tetragonal SnTe$_3$ in P4/nmm, No. 129, (101) face, slab thickness = 8.3 Å
functional: PET-OMAD-S (machine-learned potential)
E$_{surf}$: 0.32 J/m^2

Pd6Au5Ag in P2/m, (001) surface, 6.9 Å film
functional: PET-MAD-S 1.6 (machine-learned potential)
E$_{surf}$: 1.21 J/m^2